rVV10 run on Co3AuAl4 (P3m1, no. 156) finished: lowest optical phonon at the zone centre (negative if imaginary) = 36.74 cm⁻¹
PBEsol run on SrCa2Sn4 (Immm, no. 71) finished: lowest optical phonon at the zone centre (negative if imaginary) = 30.14 cm⁻¹
PBEsol run on Mn4Fe2GaSn (Pmmm, no. 47) finished: lowest optical phonon at the zone centre (negative if imaginary) = 128.8 cm⁻¹
MACE-MPA-0 (machine-learned potential) run on Pd4NiCuSn2 (Pmmm), +4.5% shear strain between [010] and [001] finished: lowest optical phonon at the zone centre (negative if imaginary) = 75.61 cm⁻¹
MACE-MPA-0 (machine-learned potential) run on Au7Ni2In2 (Immm, no. 71) finished: lowest optical phonon at the zone centre (negative if imaginary) = 47.11 cm⁻¹
PET-OMAD-S (machine-learned potential) run on Ta4CdC3 (P6_3/mmc, no. 194) finished: lowest optical phonon at the zone centre (negative if imaginary) = 27.63 cm⁻¹
AM05 run on wurtzite CdO (P6_3mc, no. 186), uniaxial strain ε = +1% along [11-20] finished: lowest optical phonon at the zone centre (negative if imaginary) = 65.22 cm⁻¹
PET-OMat-S+D3(BJ) (machine-learned potential) run on CH2As4 (P1, no. 1) (remark: doubtful: it relaxed to a cell whose proportions differ from the given one's by over 8%) finished: lowest optical phonon at the zone centre (negative if imaginary) = 45.56 cm⁻¹
r²SCAN+D3(BJ) run on C18H10Te4 (P-1, no. 2), external pressure of 4.5 GPa finished: lowest optical phonon at the zone centre (negative if imaginary) = 49.85 cm⁻¹
PET-OMat-S (machine-learned potential) run on niccolite (NiAs) finished: lowest optical phonon at the zone centre (negative if imaginary) = 123.5 cm⁻¹
PBEsol run on double perovskite Cs2AgAsCl6 finished: lowest optical phonon at the zone centre (negative if imaginary) = 47.48 cm⁻¹, mean electronic relative permittivity = 5.332, long-wavelength refractive index (mean over directions) = 2.309, birefringence (extraordinary less ordinary index) = 0.000
PBEsol run on TaNbW2Co8 (P3m1) finished: lowest optical phonon at the zone centre (negative if imaginary) = 49.64 cm⁻¹
HSE06+D3(BJ) run on C3H3IN2O3 (P2_1/m, no. 11), external pressure of 1.5 GPa finished: lowest optical phonon at the zone centre (negative if imaginary) = 41.17 cm⁻¹
MACE-MPA-0 (machine-learned potential) run on Hf3Co2Ru2Si5 (Pmm2) finished: lowest optical phonon at the zone centre (negative if imaginary) = 71.72 cm⁻¹
MACE-MPA-0 (machine-learned potential) run on LaCoBi2 (P4/nmm, no. 129) finished: lowest optical phonon at the zone centre (negative if imaginary) = -37.10 cm⁻¹
PET-OMat-S (machine-learned potential) run on NbWRh6 (P-3m1) finished: lowest optical phonon at the zone centre (negative if imaginary) = 81.32 cm⁻¹
PBEsol run on TaW7 (Cmmm, no. 65) finished: lowest optical phonon at the zone centre (negative if imaginary) = 143.8 cm⁻¹
rVV10 run on C8H8Br4 (P2_1/c, no. 14), external pressure of 1.5 GPa finished: lowest optical phonon at the zone centre (negative if imaginary) = 35.38 cm⁻¹
PBEsol run on ordered Sr0.5Ca0.5S2 (P4/nbm, no. 125) finished: lowest optical phonon at the zone centre (negative if imaginary) = 62.40 cm⁻¹, onset of strong absorption (10 per μm) = 2.714 eV, reflectance at 589 nm = 23.95 %, refractive index at 589 nm = 2.915, extinction coefficient at 589 nm = 0.064, refractive index at 193 nm = 2.171
PBEsol run on Mg3WO6 (R3, no. 146) finished: lowest optical phonon at the zone centre (negative if imaginary) = 188.2 cm⁻¹, mean electronic relative permittivity = 4.145, long-wavelength refractive index (mean over directions) = 2.036, birefringence (extraordinary less ordinary index) = -0.016
PET-OMat-S+D3(BJ) (machine-learned potential) run on ordered Mg0.4Hg0.6Te (I-4m2, no. 119) finished: lowest optical phonon at the zone centre (negative if imaginary) = 18.57 cm⁻¹
PET-MAD-S 1.6 (machine-learned potential) run on NbZn2Ge (P4/mmm, no. 123) finished: lowest optical phonon at the zone centre (negative if imaginary) = 105.9 cm⁻¹
PBEsol run on AmOBr, 2D slab finished: lowest optical phonon at the zone centre (negative if imaginary) = 64.49 cm⁻¹
PET-OMat-S (machine-learned potential) run on NbFe4Co (F-43m, no. 216) finished: lowest optical phonon at the zone centre (negative if imaginary) = 125.1 cm⁻¹
PET-OMat-S (machine-learned potential) run on V11Co (Immm, no. 71) finished: lowest optical phonon at the zone centre (negative if imaginary) = 137.9 cm⁻¹
MACE-MPA-0 (machine-learned potential) run on Ba2CuFeO3S (P4/nmm, no. 129) finished: lowest optical phonon at the zone centre (negative if imaginary) = 26.58 cm⁻¹
MACE-MPA-0 (machine-learned potential) run on HfTiTa2Si4 (Pmmm, no. 47) finished: lowest optical phonon at the zone centre (negative if imaginary) = -60.95 cm⁻¹
PET-OMat-S (machine-learned potential) run on Cr2Os (Fd-3m, no. 227) finished: lowest optical phonon at the zone centre (negative if imaginary) = 123.3 cm⁻¹
r2SCAN run on RhCd3Cu4 (I4/mmm, no. 139) finished: lowest optical phonon at the zone centre (negative if imaginary) = 71.13 cm⁻¹
PBEsol run on BaCuTeF (P4/nmm, no. 129) finished: lowest optical phonon at the zone centre (negative if imaginary) = -34.04 cm⁻¹
MACE-MPA-0 (machine-learned potential) run on CrV2NbN4 (C2/m) finished: lowest optical phonon at the zone centre (negative if imaginary) = -51.53 cm⁻¹
r2SCAN run on ZrV2N (P4/nmm) finished: lowest optical phonon at the zone centre (negative if imaginary) = 89.92 cm⁻¹